Task: estimate the r2SCAN result for Ir2RhPt in P4mm.
Answer: lowest q = 0 optical phonon frequency ν_opt (minus sign if imaginary) 90.86 cm-1